Formula & Space group & Theory & Bulk modulus [GPa] \\
\hline
Y2Co3Al9 & Cmcm, orthorhombic & r²SCAN & 120 \\
RbLuZnSe3 & Cmcm & r2SCAN+rVV10 & 31 \\
SrCu2Ge2 & I4/mmm, tetragonal & r²SCAN & 80 \\
BaMn2Sn2 & I4/mmm, tetragonal & r²SCAN & 49 \\